First-principles data

| compound | symmetry | case | method | remark | result |
|---|---|---|---|---|---|
| P-4m2 Ga2AsP(112) [zincblende (110)] on Ia-3 Y2O3(110) | - | - | r2SCAN+rVV10 | - | work of separation (WoS) 1.43 J m-2; shortest interfacial contact distance 1.92 angstrom; interface dipole barrier 2.90 eV |
| ZrZn2Sn | P4/mmm | pair: Sn Zn | a learned potential, in random cells that it relaxed and DFT didn't | - | E_ord (MLIP energies, cells relaxed with the MLIP and not DFT) 36 meV/atom |
| orthorhombic MoO3(100)/trigonal La2O2Se(0001) interface | - | - | r2SCAN+rVV10 with HSE06 band edges | - | valence band step from La2O2Se to MoO3 -3.33 eV; conduction band step from La2O2Se to MoO3 -3.39 eV |
| Si1−xGex (x = 0.53125)–Si1−xGex (x = 0.84375) heterointerface, (001) orientation, at the in-plane lattice constant of Si0.28125Ge0.71875 | - | - | HSE06 + SOC | - | conduction band step from Si0.46875Ge0.53125 to Si0.15625Ge0.84375 0.289 eV; valence band step from Si0.15625Ge0.84375 to Si0.46875Ge0.53125 -0.248 eV; theoretical band gap E_g of Si0.46875Ge0.53125 0.858 eV; theoretical band gap E_g of Si0.15625Ge0.84375 0.898 eV |
| BaxSr1−xTiO3 (x = 0.5)–BaxCa1−xTiO3 (x = 0.5) heterointerface, (001) orientation, at the in-plane lattice constant of Ba0.5Ca0.5TiO3 | - | - | a dielectric-dependent hybrid + SOC | this method failed a lab check: barrier for electrons | conduction band step from Ba0.5Sr0.5TiO3 to Ba0.5Ca0.5TiO3 0.0194 eV |
| Pmn21 Cu2CdSiSe4(110) on P42/nmc HfO2(101) | - | - | r2SCAN+rVV10 | - | work of separation (WoS) 0.460 J m-2; shortest interfacial contact distance 2.26 angstrom; interface dipole barrier 0.0923 eV |
| cubic Ca(111) on top of hexagonal Sr(0001) | - | - | r2SCAN+rVV10 | - | work of separation (WoS) 0.942 J m-2; shortest interfacial contact distance 3.64 angstrom; Φ(Ca) − Φ(Sr) 0.446 eV |
| hexagonal SrAg5(10-10) on top of monoclinic SrSiO3(11-1) | - | - | r2SCAN+rVV10 | - | shortest interfacial contact distance 2.25 angstrom; interface dipole barrier 0.407 eV |
| β-PbF2(111) on top of hexagonal MoS2(0001) | - | - | r2SCAN+rVV10 | - | work of separation (WoS) 0.301 J m-2; shortest interfacial contact distance 3.04 angstrom; interface dipole barrier 0.185 eV |
| tetragonal Pb2ZrTiO6(110) [perovskite (100)] on top of trigonal Te(10-10) | - | - | r2SCAN+rVV10 | - | work of separation (WoS) 0.451 J m-2; shortest interfacial contact distance 2.45 angstrom; interface dipole barrier -0.0341 eV |
| Ti2WSi6 | C222 | - | PBEsol | - | modulus of elasticity in shear 148 GPa; E-modulus 348 GPa |
| CsCl-type SmRh(110) on top of orthorhombic BiVO4(010) | - | - | r2SCAN+rVV10 | this method failed a lab check: work of separation | work of separation (WoS) 1.93 J m-2 |